r2SCAN+rVV10 predicts that cubic BaMoO3(100) deposited on tetragonal Ti5Te4(110) has an ideal work of separation (W_sep) of 1.37 J/m2, a shortest film–substrate distance of 1.90 angstrom and a work function difference (BaMoO3 minus Ti5Te4) of -0.421 eV.